Simulation summary

[HSE06-D3(BJ)//r²SCAN+rVV10 with a CCSD(T) cluster correction] a-SiO2 (4.1 OH/nm²), etch step (*O)2SiF2 + H2S(g) → (*O)SiF2(SH) + *OH (H2S breaking the Si-O back bond; once the site has reacted with 1 HF), at the Si that starts bonded to F at 1.57, F at 1.58, O at 1.60 and O at 1.61 Å, whose 1.61 Å bond breaks, 1.45 nm² cell (remark: not checked against measurements; one patch of a glass that a learned potential made; one site of one small amorphous model; the surface is metastable, as it has a lower form): E_ads of the reactant (negative if bound) = -0.41 eV, E_rxn (product minus isolated reactants) = 0.41 eV